Computed values

formula; space group; method; Ag 4d orbital occupancy per atom; barycentre of the filled part of the Ag 4d band referenced to the valence band edge Ev [eV]; Cr 3d orbital occupancy per atom; barycentre of the filled part of the Cr 3d band referenced to the valence band edge Ev [eV]; F 2p orbital occupancy per atom; barycentre of the filled part of the F 2p band referenced to the valence band edge Ev [eV]
AgCrF7; Pnma, orthorhombic; DFT (r2SCAN); 9.3; -2.00; 3.6; -4.61; 5.5; -3.28